DFT results

Crystal  Space group  Theory  Formation energy [eV per atom]
Ga3NiPt4Y2  P-4m2, tetragonal  r²SCAN  -0.95